- isolated Mo adatom at the A-type step (square microfacet) of Zr(0001): RPBE (remark: the same calculation in r2SCAN+rVV10 missed its lab check on metal adatoms; the slab's magnetism may be an artefact) adsorption energy at the step foot, relative to the free atom (negative = bound) -5.058 eV
- a single Ti adatom at a B step (with a triangular microfacet) of Ag(111): RPBE (remark: the same calculation in r2SCAN+rVV10 missed its lab check on metal adatoms; the adatom is metastable, as it's lower once it enters or rearranges the surface) adsorption energy at the step foot, relative to the free atom (negative = bound) -2.961 eV
- single Mg adatom at a close-packed step of Au(100): DFT-PBEsol (remark: the same calculation in r2SCAN+rVV10 missed its lab check on metal adatoms) adsorption energy at the step foot, relative to the free atom (negative = bound) -3.034 eV
- a single Co adatom at a close-packed step of Pt(100): r2SCAN+rVV10 (remark: this method missed its lab check on metal adatoms; the program warned about an electronic state) adsorption energy at the step foot, relative to the free atom (negative = bound) -5.138 eV
- single Cr adatom at a close-packed step of Cu(100): RPBE (remark: the same calculation in r2SCAN+rVV10 missed its lab check on metal adatoms) adsorption energy at the step foot, relative to the free atom (negative = bound) -2.407 eV
- single Co adatom at a close-packed step of Ta(110): r2SCAN+rVV10 (remark: this method missed its lab check on metal adatoms; functionals disagree on its spin; the slab's magnetism may be an artefact) adsorption energy at the step foot, relative to the free atom (negative = bound) -5.106 eV
- isolated Sb adatom at the A-type step (square microfacet) of Hf(0001): RPBE (remark: not checked against measurements; the slab's magnetism may be an artefact) adsorption energy at the step foot, relative to the free atom (negative = bound) -4.421 eV
- isolated Mg adatom at the A-type step (square microfacet) of Ir(111): RPBE (remark: the same calculation in r2SCAN+rVV10 missed its lab check on metal adatoms) adsorption energy at the step foot, relative to the free atom (negative = bound) -3.249 eV
- isolated W adatom at the A-type step (square microfacet) of Re(0001): r2SCAN+rVV10 (remark: this method missed its lab check on metal adatoms) adsorption energy at the step foot, relative to the free atom (negative = bound) -7.885 eV
- Zn/Zn(0001), single adatom at an A-type step: r2SCAN+rVV10 (remark: this method missed its lab check on metal adatoms) adsorption energy at the step foot, relative to the free atom (negative = bound) -1.428 eV
- isolated Sn adatom at the A-type step (square microfacet) of Ni(111): r2SCAN+rVV10 (remark: this method missed its lab check on metal adatoms) adsorption energy at the step foot, relative to the free atom (negative = bound) -5.185 eV
- isolated W adatom at the A-type step (square microfacet) of Mg(0001): DFT-PBEsol (remark: the same calculation in r2SCAN+rVV10 missed its lab check on metal adatoms; the adatom is metastable, as it's lower once it enters or rearranges the surface) adsorption energy at the step foot, relative to the free atom (negative = bound) -3.925 eV
- a single Au adatom at a close-packed step of W(110): RPBE (remark: the same calculation in r2SCAN+rVV10 missed its lab check on metal adatoms) adsorption energy at the step foot, relative to the free atom (negative = bound) -3.354 eV